SevenNet-l3i5 (machine-learned potential) gives WRu3Ge4 (space group #146) (remark: without LO-TO splitting) a highest-frequency Γ mode without LO–TO splitting of 288 cm-1.
r2SCAN meta-GGA predicts that SnHfSiGeO7 (space group #1) ([001] axis strained uniaxially by -3.6%) has a static k value of 20.7.